Relaxed structures from a DFT study of these cases:
- bis(acetylacetonato)dicarbonylruthenium adsorbed on a full inhibitor layer of butanethiol (bound by BuSH → C4H9S* + ½ H2; 5.7 per nm²) on bare Ru(0001)
- the reaction Ru(acac)2(CO)2 → Ru(acac)2(CO)* + CO* (Ru(acac)2(CO)2 = bis(acetylacetonato)dicarbonylruthenium) at a full inhibitor layer of butanethiol (bound by BuSH → C4H9S* + ½ H2; 5.7 per nm²) on bare Ru(0001)
- the reaction Ru(acac)2(CO)2 → Ru(acac)(CO)2* + acac* (Ru(acac)2(CO)2 = bis(acetylacetonato)dicarbonylruthenium) at a full inhibitor layer of butanethiol (bound by BuSH → C4H9S* + ½ H2; 5.7 per nm²) on bare Ru(0001)
- the reaction [C4H9S]* + Ru(acac)2(CO)2 → [C4H9S]Ru(acac)2(CO)* + CO (Ru(acac)2(CO)2 = bis(acetylacetonato)dicarbonylruthenium) at a full inhibitor layer of butanethiol (bound by BuSH → C4H9S* + ½ H2; 5.7 per nm²) on bare Ru(0001)
- bis(acetylacetonato)dicarbonylruthenium adsorbed on a full inhibitor layer of butanethiol (bound by BuSH → C4H9S* + ½ H2; 5.7 per nm²), less one molecule per cell, on bare Ru(0001)
- the reaction Ru(acac)2(CO)2 → Ru(acac)2(CO)* + CO* (Ru(acac)2(CO)2 = bis(acetylacetonato)dicarbonylruthenium) at a full inhibitor layer of butanethiol (bound by BuSH → C4H9S* + ½ H2; 5.7 per nm²), less one molecule per cell, on bare Ru(0001)
- the reaction Ru(acac)2(CO)2 → Ru(acac)(CO)2* + acac* (Ru(acac)2(CO)2 = bis(acetylacetonato)dicarbonylruthenium) at a full inhibitor layer of butanethiol (bound by BuSH → C4H9S* + ½ H2; 5.7 per nm²), less one molecule per cell, on bare Ru(0001)
- the reaction [C4H9S]* + Ru(acac)2(CO)2 → [C4H9S]Ru(acac)2(CO)* + CO (Ru(acac)2(CO)2 = bis(acetylacetonato)dicarbonylruthenium) at a full inhibitor layer of butanethiol (bound by BuSH → C4H9S* + ½ H2; 5.7 per nm²), less one molecule per cell, on bare Ru(0001)

They can include metastable forms and reference structures, such as a clean host or a free molecule. Learned potentials proposed many of the starting structures, and made any amorphous part.

A slab (C48H95O6Ru101S9), relaxed in r2SCAN+rVV10 with the first 50 atoms held:
259
Lattice="13.485 0 0 -6.7425 11.6784 0 0 0 32.5" pbc="T T F"
Ru 0 1.557 6
Ru 2.697 1.557 6
Ru 5.394 1.557 6
Ru 8.091 1.557 6
Ru 10.788 1.557 6
Ru -1.349 3.893 6
Ru 1.348 3.893 6
Ru 4.045 3.893 6
Ru 6.742 3.893 6
Ru 9.439 3.893 6
Ru -2.697 6.229 6
Ru 0 6.229 6
Ru 2.697 6.229 6
Ru 5.394 6.229 6
Ru 8.091 6.229 6
Ru -4.046 8.564 6
Ru -1.349 8.564 6
Ru 1.348 8.564 6
Ru 4.045 8.564 6
Ru 6.742 8.564 6
Ru -5.394 10.9 6
Ru -2.697 10.9 6
Ru 0 10.9 6
Ru 2.697 10.9 6
Ru 5.394 10.9 6
Ru 1.348 0.779 8.126
Ru 4.045 0.779 8.126
Ru 6.742 0.779 8.126
Ru 9.439 0.779 8.126
Ru 12.136 0.779 8.126
Ru 0 3.114 8.126
Ru 2.697 3.114 8.126
Ru 5.394 3.114 8.126
Ru 8.091 3.114 8.126
Ru 10.788 3.114 8.126
Ru -1.349 5.45 8.126
Ru 1.348 5.45 8.126
Ru 4.045 5.45 8.126
Ru 6.742 5.45 8.126
Ru 9.439 5.45 8.126
Ru -2.697 7.786 8.126
Ru 0 7.786 8.126
Ru 2.697 7.786 8.126
Ru 5.394 7.786 8.126
Ru 8.091 7.786 8.126
Ru -4.046 10.121 8.126
Ru -1.349 10.121 8.126
Ru 1.348 10.121 8.126
Ru 4.045 10.121 8.126
Ru 6.742 10.121 8.126
Ru 5.388 1.556 10.237
Ru 8.087 1.552 10.24
Ru 10.783 1.559 10.239
Ru -1.358 3.894 10.248
Ru 6.734 3.9 10.245
Ru -2.701 6.234 10.232
Ru -0.009 6.223 10.232
Ru 8.09 6.23 10.243
Ru -4.051 8.57 10.239
Ru -1.347 8.557 10.243
Ru 1.353 8.555 10.248
Ru 4.052 8.565 10.235
Ru -2.707 10.902 10.239
Ru 0.004 10.905 10.246
Ru 2.701 10.9 10.233
Ru 0.01 1.554 10.258
Ru 2.69 1.569 10.251
Ru 1.356 3.883 10.25
Ru 4.04 3.893 10.255
Ru 9.444 3.896 10.252
Ru 2.697 6.23 10.258
Ru 5.4 6.241 10.253
Ru 6.736 8.571 10.269
Ru -5.391 10.904 10.265
Ru 5.398 10.9 10.257
Ru 1.353 0.784 12.342
Ru 4.055 0.775 12.293
Ru 6.771 0.773 12.315
Ru 9.434 0.769 12.294
Ru 12.127 0.781 12.315
Ru -0.007 3.137 12.318
Ru 5.397 3.096 12.312
Ru 10.775 3.112 12.32
Ru 8.072 3.152 12.296
Ru -1.337 5.438 12.304
Ru 4.048 5.423 12.313
Ru 9.411 5.434 12.325
Ru 1.333 5.478 12.295
Ru 6.753 5.466 12.282
Ru -2.68 7.746 12.308
Ru 0.006 7.795 12.318
Ru 2.7 7.77 12.322
Ru 8.087 7.775 12.319
Ru -4.02 10.121 12.327
Ru -1.34 10.117 12.3
Ru 1.342 10.13 12.313
Ru 4.044 10.115 12.314
Ru 2.687 3.147 12.354
Ru 5.427 7.771 12.351
Ru 6.748 10.176 12.35
S 5.367 1.5 14.05
S -4.026 8.49 14.02
S 4.02 8.568 14.021
S 0.014 9.32 14.044
S 10.655 1.565 14.074
S -0.169 4.607 14.125
S 3.596 4.299 14.294
S 8.502 4.399 14.263
S -5.868 11.326 14.319
H 6.213 4.634 15.087
H 7.064 6.189 15.106
H 2.069 6.005 15.198
H -0.062 1.663 15.273
H -2.223 4.224 15.289
C 7.16 5.123 15.336
H 8.646 1.381 15.355
H 3.51 1.727 15.491
C -0.024 0.627 15.616
C 9.693 1.247 15.638
C -1.22 4.473 15.637
C 2.849 5.359 15.608
H 12.437 0.253 15.684
C 4.491 1.275 15.658
H 4.354 0.194 15.761
H 9.871 0.186 15.835
C -4.53 8.212 15.768
H 7.882 8.416 15.771
C 3.847 8.87 15.834
H 3.698 5.982 15.911
H -1.661 6.551 15.868
H 9.118 7.144 15.938
C 0.168 9.096 15.862
H 3.196 9.744 15.909
H 5.75 9.832 15.87
H 1.04 8.454 16.006
H -0.818 3.632 16.209
H -0.723 8.542 16.165
H -0.523 11.079 16.184
H 3.326 8.007 16.253
H 1.212 10.918 16.293
C -1.187 5.75 16.448
H 5.773 8.178 16.437
H 1.416 4.04 16.51
C 5.198 9.109 16.477
H -3.948 10.126 16.533
H 9.844 3.153 16.592
H -0.145 6.053 16.605
C 0.27 10.434 16.568
H 5.244 2.986 16.69
H 1.736 0.86 16.824
C 5.212 1.9 16.833
C 10.081 2.11 16.817
C 2.364 4.524 16.777
C 7.549 4.887 16.787
H -2.738 8.87 16.769
C -3.815 9.07 16.79
C 0.714 0.481 16.936
H 6.253 1.558 16.868
H 8.583 5.219 16.943
H 11.16 2.058 16.983
H 3.076 3.713 16.966
H 7.543 3.811 16.996
H -5.931 11.095 17.181
H 6.654 6.681 17.528
H 5.609 5.28 17.644
H -2.96 5.533 17.656
C -1.876 5.58 17.803
C 6.647 5.615 17.774
H 1.596 6.234 17.844
H 8.269 1.717 17.911
H -0.028 2.275 17.858
C 5.074 9.6 17.919
H 4.39 10.457 17.941
H 3.439 1.79 18.036
C 0.017 1.203 18.085
C 4.505 1.561 18.142
C 9.351 1.682 18.088
C 2.203 5.344 18.054
C 0.157 10.328 18.087
H 12.466 0.859 18.152
H -1.595 4.613 18.236
C -4.381 8.789 18.182
H 8.018 8.943 18.156
H 4.564 0.48 18.312
H 9.587 0.635 18.312
H -0.819 9.898 18.341
H 6.039 9.991 18.256
H 3.189 5.718 18.358
H -4.234 7.729 18.422
H -1.742 7.673 18.351
H 1.262 8.478 18.373
H 2.243 9.939 18.482
H 0.166 11.341 18.506
H 3.667 8.073 18.575
C 1.268 9.512 18.729
C -1.527 6.693 18.781
H 0.596 4.161 18.892
C 4.605 8.53 18.895
H -0.463 6.673 19.03
H 5.349 7.735 18.981
H -3.894 10.716 19.044
H 9.448 3.602 19.085
H 4.986 3.394 19.185
C 1.576 4.544 19.186
C 7.09 5.426 19.219
C 5.065 2.314 19.338
C 9.705 2.559 19.281
C -3.772 9.655 19.274
C 0.694 0.988 19.431
H 1.748 1.277 19.398
H 2.199 3.684 19.446
H 8.095 5.831 19.37
H -2.703 9.459 19.383
H 6.121 2.078 19.499
H 10.777 2.514 19.49
H 7.12 4.369 19.488
H -2.091 6.608 19.713
H -6.095 11.614 19.724
H 1.189 9.49 19.818
H 6.42 5.931 19.92
H 4.442 8.945 19.89
H 1.438 5.144 20.086
H 0.212 1.571 20.218
H 9.175 2.242 20.184
H -4.244 9.467 20.242
O 11.282 -0.001 20.346
H 4.524 2.068 20.255
H 3.155 6.749 20.623
H -0.884 10.833 20.586
C 3.941 11.36 21.273
C -1.107 10.977 21.643
C 3.26 6.621 21.703
H 5.362 0.349 21.774
H 3.983 5.833 21.905
H -1.955 10.36 21.933
O 1.201 11.097 21.944
H 2.281 6.327 22.087
O 2.818 8.878 22.096
C 3.647 7.936 22.311
C 0.114 10.689 22.467
Ru 3.045 10.804 22.797
C 4.838 8.035 23.038
H 5.428 7.133 23.124
C 9.848 0.858 23.471
C 5.331 9.167 23.697
C -0.042 10.053 23.705
O 4.815 10.33 23.722
O 9.888 1.926 23.886
H -1.05 9.768 23.973
H 7.306 9.822 24.151
H 7.064 8.074 24.393
C 6.606 9.055 24.485
O 2.201 10.013 24.506
C 0.961 9.759 24.633
H 6.39 9.255 25.537
C 0.596 9.079 25.921
H 1.148 8.14 25.996
H -0.47 8.879 25.999
H 0.913 9.702 26.759

A slab (C48H95O6Ru101S9), relaxed in r2SCAN+rVV10 with the first 50 atoms held:
259
Lattice="13.485 0 0 -6.7425 11.6784 0 0 0 32.5" pbc="T T F"
Ru 0 1.557 6
Ru 2.697 1.557 6
Ru 5.394 1.557 6
Ru 8.091 1.557 6
Ru 10.788 1.557 6
Ru -1.349 3.893 6
Ru 1.348 3.893 6
Ru 4.045 3.893 6
Ru 6.742 3.893 6
Ru 9.439 3.893 6
Ru -2.697 6.229 6
Ru 0 6.229 6
Ru 2.697 6.229 6
Ru 5.394 6.229 6
Ru 8.091 6.229 6
Ru -4.046 8.564 6
Ru -1.349 8.564 6
Ru 1.348 8.564 6
Ru 4.045 8.564 6
Ru 6.742 8.564 6
Ru -5.394 10.9 6
Ru -2.697 10.9 6
Ru 0 10.9 6
Ru 2.697 10.9 6
Ru 5.394 10.9 6
Ru 1.348 0.779 8.126
Ru 4.045 0.779 8.126
Ru 6.742 0.779 8.126
Ru 9.439 0.779 8.126
Ru 12.136 0.779 8.126
Ru 0 3.114 8.126
Ru 2.697 3.114 8.126
Ru 5.394 3.114 8.126
Ru 8.091 3.114 8.126
Ru 10.788 3.114 8.126
Ru -1.349 5.45 8.126
Ru 1.348 5.45 8.126
Ru 4.045 5.45 8.126
Ru 6.742 5.45 8.126
Ru 9.439 5.45 8.126
Ru -2.697 7.786 8.126
Ru 0 7.786 8.126
Ru 2.697 7.786 8.126
Ru 5.394 7.786 8.126
Ru 8.091 7.786 8.126
Ru -4.046 10.121 8.126
Ru -1.349 10.121 8.126
Ru 1.348 10.121 8.126
Ru 4.045 10.121 8.126
Ru 6.742 10.121 8.126
Ru 2.688 1.571 10.249
Ru 5.39 1.557 10.236
Ru 8.093 1.55 10.238
Ru 10.781 1.558 10.24
Ru -1.358 3.893 10.246
Ru 6.733 3.896 10.245
Ru 9.445 3.895 10.25
Ru -2.701 6.234 10.233
Ru -0.005 6.223 10.231
Ru 5.396 6.239 10.248
Ru 8.091 6.23 10.24
Ru -4.051 8.569 10.235
Ru -1.348 8.555 10.245
Ru 1.353 8.554 10.25
Ru 4.053 8.565 10.236
Ru -2.707 10.902 10.241
Ru 0.006 10.903 10.244
Ru 2.701 10.9 10.237
Ru 0.009 1.557 10.262
Ru 1.357 3.887 10.257
Ru 4.037 3.893 10.259
Ru 2.698 6.23 10.255
Ru 6.738 8.573 10.267
Ru -5.394 10.907 10.262
Ru 5.394 10.899 10.266
Ru 1.357 0.784 12.338
Ru 4.05 0.773 12.29
Ru 6.78 0.767 12.305
Ru 9.434 0.77 12.304
Ru 12.133 0.782 12.318
Ru -0.02 3.135 12.319
Ru 5.399 3.096 12.314
Ru 10.779 3.114 12.319
Ru 8.076 3.154 12.296
Ru -1.334 5.434 12.283
Ru 4.044 5.418 12.321
Ru 9.411 5.435 12.319
Ru 1.298 5.486 12.315
Ru 6.748 5.467 12.276
Ru -2.682 7.747 12.309
Ru 0 7.808 12.317
Ru 2.699 7.761 12.326
Ru 5.426 7.768 12.339
Ru 8.081 7.772 12.316
Ru -4.026 10.121 12.324
Ru -1.35 10.114 12.296
Ru 1.344 10.121 12.315
Ru 4.041 10.114 12.325
Ru 2.683 3.144 12.362
Ru 6.746 10.178 12.352
S 5.404 1.453 14.018
S -4.04 8.496 14.01
S 4.063 8.534 14.014
S 10.655 1.586 14.075
S 0.026 9.322 14.071
S -0.015 4.639 14.167
S 3.642 4.241 14.295
S 8.512 4.418 14.256
S -5.831 11.369 14.333
H 7.057 6.238 14.996
H -1.54 6.323 15.023
H 6.228 4.671 15.068
H -2.191 4.694 15.223
H 0.314 1.81 15.331
C 7.168 5.187 15.285
H 2.074 5.826 15.32
H 8.696 1.695 15.423
C -1.301 5.31 15.36
C 0.16 0.774 15.645
H 12.572 0.589 15.682
C 4.741 1.129 15.698
H 3.719 1.519 15.662
C 9.735 1.477 15.682
C 2.944 5.264 15.664
H 1.159 8.048 15.725
H 4.552 10.673 15.73
H 4.695 0.039 15.777
C -4.457 8.288 15.789
C 0.303 8.726 15.792
H 3.754 5.966 15.872
H 7.96 8.514 15.857
C 4.144 8.592 15.854
H 9.807 0.426 15.977
H 9.181 7.223 15.983
H -0.579 8.135 16.047
H 5.947 9.709 16.144
H 4.633 7.669 16.165
H 3.108 8.578 16.202
C 4.875 9.823 16.339
H 1.348 10.493 16.421
H 10.028 3.436 16.475
H -3.815 10.209 16.479
H 5.575 2.853 16.649
H -2.573 8.97 16.57
H 1.731 3.856 16.738
C -3.643 9.156 16.723
H 6.589 1.419 16.761
C 5.551 1.769 16.804
H 11.35 2.33 16.829
C 10.26 2.405 16.757
C 7.542 5.053 16.752
C -0.792 5.298 16.786
H 0.175 5.811 16.833
C 0.523 9.861 16.772
H -0.367 10.501 16.789
H 1.91 0.632 16.886
C 2.662 4.413 16.888
H 8.534 5.489 16.925
C 0.829 0.472 16.976
H 3.455 3.663 16.994
H 7.626 3.992 17.017
H -0.62 4.267 17.116
H -6.043 11.087 17.219
H 6.376 6.764 17.305
H -1.929 7.017 17.383
H 5.556 5.233 17.543
H -2.745 5.496 17.667
C 6.525 5.736 17.655
C -1.769 5.99 17.73
C 4.616 10.101 17.818
H 0.495 2.373 17.921
H 8.535 2.035 17.982
H 3.548 10.307 17.957
C 0.294 1.317 18.13
H 3.873 1.669 18.14
C 9.624 2.072 18.103
H 1.865 6.036 18.08
H 5.138 11.018 18.103
H 12.69 1.223 18.187
C 4.946 1.442 18.165
C 2.601 5.229 18.179
H 1.75 8.778 18.174
C -4.019 8.878 18.178
C 0.818 9.357 18.184
H 5.019 0.363 18.33
H 3.568 5.724 18.328
H -5.085 9.098 18.315
H 9.934 1.064 18.399
H -3.901 7.807 18.38
H 4.486 8.047 18.53
H 0.032 8.655 18.489
H 6.102 8.744 18.623
C 5.037 8.969 18.744
H 1.619 11.26 18.842
H 9.634 4.063 18.96
H -2.127 9.49 19.038
H -3.358 10.757 19.021
C 6.946 5.757 19.116
C 9.984 3.057 19.203
H 5.468 3.272 19.19
C -1.285 6.011 19.173
H 7.873 6.323 19.239
H -0.317 6.511 19.249
C -3.196 9.688 19.168
C 0.922 10.494 19.193
C 5.599 2.194 19.314
H 11.068 3.101 19.341
H 1.254 3.976 19.33
H -0.046 10.98 19.334
H 6.672 1.992 19.36
C 2.272 4.368 19.392
C 0.906 0.924 19.468
H 1.992 1.041 19.454
H 2.95 3.512 19.453
H 7.129 4.747 19.492
H -1.162 4.998 19.563
H 6.185 6.222 19.748
H -6.054 11.555 19.701
H -1.987 6.537 19.827
H 4.863 9.212 19.793
H 9.541 2.77 20.159
H -3.457 9.452 20.202
H 1.28 10.147 20.163
H 0.514 1.533 20.286
H 5.165 1.914 20.277
H 2.361 4.926 20.325
H 1.905 7.355 20.388
O 11.306 0.523 20.497
H 7.738 8.294 20.7
H 0.564 8.09 21.248
C 1.444 7.454 21.373
C 4.43 11.511 21.404
H 1.125 6.479 21.731
C 7.751 8.126 21.78
O 2.916 9.195 21.838
H 7.32 7.139 21.949
H -4.704 8.146 22.131
O 5.654 9.068 22.192
C 2.405 8.128 22.31
C 6.898 9.168 22.441
Ru 4.224 10.394 22.868
C 7.503 10.14 23.245
H -4.91 10.075 23.358
C 2.851 11.476 23.5
C 2.639 7.569 23.571
H 2.121 6.646 23.792
O 8.747 0.47 23.883
C 6.861 11.162 23.953
O 5.618 11.432 23.958
H 0.982 1.389 24.326
O 4.171 9.138 24.506
C 3.49 8.066 24.566
C 0.943 0.408 24.805
H 1.957 0.044 24.946
H 0.456 0.54 25.771
C 3.656 7.293 25.842
H 3.011 6.419 25.887
H 4.698 6.976 25.93
H 3.45 7.948 26.69

A slab (C44H86O6Ru101S8), relaxed in r2SCAN+rVV10 with the first 50 atoms held:
245
Lattice="13.485 0 0 -6.7425 11.6784 0 0 0 32.5" pbc="T T F"
Ru 0 1.557 6
Ru 2.697 1.557 6
Ru 5.394 1.557 6
Ru 8.091 1.557 6
Ru 10.788 1.557 6
Ru -1.349 3.893 6
Ru 1.348 3.893 6
Ru 4.045 3.893 6
Ru 6.742 3.893 6
Ru 9.439 3.893 6
Ru -2.697 6.229 6
Ru 0 6.229 6
Ru 2.697 6.229 6
Ru 5.394 6.229 6
Ru 8.091 6.229 6
Ru -4.046 8.564 6
Ru -1.349 8.564 6
Ru 1.348 8.564 6
Ru 4.045 8.564 6
Ru 6.742 8.564 6
Ru -5.394 10.9 6
Ru -2.697 10.9 6
Ru 0 10.9 6
Ru 2.697 10.9 6
Ru 5.394 10.9 6
Ru 1.348 0.779 8.126
Ru 4.045 0.779 8.126
Ru 6.742 0.779 8.126
Ru 9.439 0.779 8.126
Ru 12.136 0.779 8.126
Ru 0 3.114 8.126
Ru 2.697 3.114 8.126
Ru 5.394 3.114 8.126
Ru 8.091 3.114 8.126
Ru 10.788 3.114 8.126
Ru -1.349 5.45 8.126
Ru 1.348 5.45 8.126
Ru 4.045 5.45 8.126
Ru 6.742 5.45 8.126
Ru 9.439 5.45 8.126
Ru -2.697 7.786 8.126
Ru 0 7.786 8.126
Ru 2.697 7.786 8.126
Ru 5.394 7.786 8.126
Ru 8.091 7.786 8.126
Ru -4.046 10.121 8.126
Ru -1.349 10.121 8.126
Ru 1.348 10.121 8.126
Ru 4.045 10.121 8.126
Ru 6.742 10.121 8.126
Ru 5.388 1.559 10.237
Ru 8.093 1.554 10.244
Ru 10.789 1.559 10.233
Ru -1.359 3.891 10.243
Ru 6.738 3.9 10.248
Ru -2.706 6.243 10.231
Ru -0.006 6.224 10.232
Ru -4.046 8.569 10.236
Ru 4.053 8.563 10.235
Ru -5.389 10.908 10.25
Ru -2.699 10.906 10.234
Ru 0.004 10.905 10.249
Ru 2.703 10.904 10.235
Ru 0.006 1.544 10.257
Ru 2.684 1.561 10.257
Ru 1.359 3.883 10.252
Ru 4.043 3.89 10.258
Ru 9.445 3.896 10.254
Ru 2.698 6.229 10.266
Ru 5.399 6.234 10.252
Ru 8.093 6.231 10.253
Ru -1.356 8.557 10.256
Ru 1.356 8.555 10.254
Ru 6.744 8.564 10.261
Ru 5.394 10.901 10.262
Ru 1.35 0.776 12.301
Ru 4.03 0.767 12.315
Ru 6.784 0.778 12.315
Ru 9.455 0.766 12.303
Ru 0.01 3.116 12.315
Ru 5.409 3.102 12.319
Ru 10.787 3.098 12.324
Ru 8.087 3.16 12.312
Ru -1.354 5.446 12.293
Ru 4.042 5.418 12.328
Ru 9.427 5.427 12.321
Ru 1.325 5.468 12.306
Ru 6.743 5.467 12.282
Ru -2.697 7.767 12.329
Ru 0.002 7.798 12.321
Ru 2.701 7.769 12.33
Ru 5.43 7.767 12.343
Ru 8.071 7.792 12.335
Ru -4.039 10.137 12.305
Ru -1.34 10.115 12.307
Ru 1.346 10.132 12.317
Ru 4.048 10.119 12.316
Ru 6.761 10.16 12.286
Ru 12.181 0.747 12.351
Ru 2.697 3.137 12.365
S 5.38 1.499 14.031
S 4.069 8.569 14.019
S 0.011 9.318 14.05
S 10.731 1.539 14.079
S -0.176 4.615 14.063
S -4.087 8.635 14.069
S 3.553 4.286 14.322
S 8.648 4.379 14.276
H 7.09 6.218 14.784
H -4.259 11.432 14.896
H -5.844 10.735 15.023
H 2.242 6.15 15.197
H 8.712 1.512 15.347
H 6.483 4.641 15.333
C 7.369 5.278 15.278
H -1.962 3.941 15.438
H 5.094 10.762 15.47
C 9.727 1.208 15.613
C 2.556 5.182 15.598
C -4.896 10.839 15.567
H 9.751 0.121 15.715
C 4.704 1.387 15.744
H 3.713 1.839 15.66
C -1.011 4.415 15.684
C -4.274 9.468 15.734
H 1.666 4.581 15.786
H -1.838 6.381 15.762
C 4.106 8.904 15.835
H 4.584 0.317 15.94
H 1.49 1.902 15.927
C 0.054 9.091 15.878
H -0.043 1.061 15.979
H 6.154 9.491 16.046
H 0.81 8.323 16.066
H -0.926 8.684 16.142
H 3.098 9.262 16.073
H -3.262 9.517 16.147
H -0.256 11.185 16.096
C 5.163 9.936 16.187
H -0.403 3.717 16.269
H 4.266 7.942 16.325
C -1.204 5.739 16.387
H -4.875 8.797 16.356
H 1.381 10.686 16.416
C 0.874 1.243 16.549
H 5.634 3.142 16.523
H -0.239 6.249 16.488
H 8.872 6.165 16.526
C 7.975 5.544 16.647
H 4.315 5.838 16.636
C 0.335 10.405 16.58
H 10.237 2.995 16.666
H 6.553 1.671 16.811
C 10.237 1.917 16.847
C 5.539 2.085 16.794
C 3.375 5.324 16.865
C -5.147 11.613 16.855
H 11.275 1.628 17.047
H 8.313 4.592 17.078
H 3.658 4.33 17.232
H 6.674 7.17 17.189
H 2.543 0.137 17.369
H 0.606 1.78 17.464
H -5.743 11.008 17.547
C 7.004 6.212 17.61
H 2.419 7.097 17.607
C 5.017 10.461 17.617
H -2.788 5.035 17.658
H 6.107 5.591 17.691
H 5.614 11.371 17.725
C -1.831 5.555 17.766
H 3.976 10.764 17.776
H 8.383 2.078 17.919
H -2.69 7.534 17.882
C 2.626 6.08 17.958
C 9.372 1.633 18.073
H 3.838 2.261 18.092
H 1.646 5.612 18.119
C 0.03 10.379 18.076
H 9.208 0.555 18.176
C 4.89 1.964 18.171
H -1.014 10.081 18.232
H -1.192 4.9 18.371
H 4.87 0.916 18.489
C -2.048 6.88 18.477
H 0.109 11.402 18.458
H -1.101 7.403 18.634
H 0.872 8.429 18.555
H 4.845 8.54 18.616
H 6.485 9.189 18.579
C 5.43 9.459 18.684
H 1.998 9.767 18.765
H 2.093 3.145 18.928
H 8.48 7.075 18.943
O -3.891 9.484 18.926
C 0.951 9.469 18.88
H 5.558 3.871 18.955
C 7.606 6.422 18.991
H 4.384 6.574 19.127
C 5.577 2.814 19.23
C 9.999 2.182 19.347
H 6.627 2.53 19.346
H 10.159 3.261 19.274
C 3.396 6.132 19.271
H 7.927 5.467 19.419
H 10.973 1.714 19.514
H 0.426 3.425 19.494
H -2.525 6.749 19.451
H 3.553 5.129 19.673
H 6.89 6.872 19.683
H 5.292 9.865 19.688
C 1.426 3.113 19.79
H 0.705 9.501 19.943
C -3.877 10.097 19.896
H 2.872 6.723 20.026
H 9.377 1.992 20.224
H 5.085 2.706 20.199
C 1.433 1.744 20.405
H 7.191 0.508 20.521
O 2.581 1.204 20.514
H 1.811 3.827 20.523
H -0.662 1.807 20.68
C 0.22 1.205 20.846
O -1.826 11.489 21.174
C 0.032 0.009 21.547
H 11.362 0.165 21.469
Ru -3.823 11.075 21.467
C 7.058 0.652 21.592
H 7.476 1.612 21.894
O -5.823 10.829 21.853
C 5.602 0.547 21.952
H 5.249 10.282 22.069
C 5.398 11.36 22.058
H 0.87 11.542 22.109
C -3.436 9.514 22.396
O -3.205 8.543 22.961
H 12.061 0.038 23.09
C 5.15 1.228 23.09
O 2.863 0.568 23.167
C 3.855 1.224 23.618
H 5.883 1.831 23.608
H 2.736 2.736 24.605
C 3.555 2.052 24.835
H 4.417 2.618 25.177
H 3.207 1.398 25.637
